Simulation summary

(101) surface of α-cristobalite SiO2 bearing 2.4 trimethylsiloxy and 2.4 OH groups per square nanometer, surface Si atom (bonded to O and 2 C; 1.4 Å below the adsorbate-free surface's top heavy atom) beside reacted atomic H (turned into CH4 (with CH3 from the slab, with no bond to the surface)), coverage = 0.61/nm2; r²SCAN on r²SCAN+rVV10 geometries (remark: one of several forms of this termination; other products may be lower); Bader charge on Si in the ground state 2.19 e; q_Bader(Si) with the core hole (hole charge included) 1.79 e; Si local magnetic moment (spin part, ground state) 0.29 Bohr magnetons; Si atomic spin moment (core-hole state) 0.37 Bohr magnetons
layer of atomically adsorbed N on the NiSi(010) face terminated by both Ni and Si, axes b < a < c, 10.4 N atoms/nm²; RPBE on rescaled rev-vdW-DF2 geometries (remark: the same calculation in rev-vdW-DF2 missed its lab check on pure metals); reaction energy per N atom for NH3(g) → N* + 3/2 H2(g), negative if exothermic 0.61 eV
Si, Sb(Si)–Te(Si) pair, net magnetization 0 μB (q = +3), 1 μB (q = +2); HSE (remark: the pair isn't bound at some charges; such barriers missed their lab check, and real ones can be far lower); nonradiative electron capture barrier in the Marcus approximation, charge state +3 before capture 0.92 eV; classical barrier to hole trapping by the defect in charge state +2, from configuration-coordinate curves 0.02 eV; Marcus barrier height for hole trapping at the defect with charge +2 0.02 eV
ZrF3 on ZrSi2(021) (axes c < a < b), Si termination; detailed balance with unit sticking on RPBE//rev-vdW-DF2 (remark: the same calculation in rev-vdW-DF2 missed its lab check on binding energies); log10 of the desorption rate constant in s⁻¹ at 200 °C -2.9; log10 of the desorption rate constant in s⁻¹ at 300 °C 0.7; log10 of the desorption rate constant in s⁻¹ at 400 °C 3.2